{"compound": "initially clean buckled-dimer Si(100)-p(2×2) with 13.5 F atoms added per nm²", "system": "one impact of a neutral 25 eV Xe atom, θ = 0°, impact point 0.1 Å from the uppermost Si atom, impact parameters 1.30 Å and 1.50 Å to two F atoms at +0.8 Å and +0.6 Å relative to the top, Ts = 0 K", "method": "r2SCAN+rVV10 on r2SCAN geometries", "remark": "not checked against measurements; the slab is thin for this impact; one trajectory, not a mean", "lasting change in total energy on going from the undisturbed target and free incident particle to the relaxed target plus any departed particles at rest [eV]": 5.36}